compound	symmetry	theory	remark	V/N [Å^3/atom]
SrVZnF6	P312	DFT-r2SCAN	-	14.5
CdHg2Zn3Se6	Pmm2	Stillinger-Weber (force field)	-	25.3
MgSc2Ni	P4/mmm	DFT-r2SCAN	-	19.5
Pt2Pd12CdAg	I4/mmm	DFT-r2SCAN	-	15.4
Ca3Cu6As3Sb2P	P31m	MACE-MPA-0 (machine-learned potential)	-	20.8
Pd2NiF8	C2/m	MACE-MPA-0 (machine-learned potential)	not the ground state	13.1
NiAu8	I4/mmm	EAM (force field)	-	16.4
TiTaNi2Al4	Pmm2	MACE-MPA-0 (machine-learned potential)	-	14.4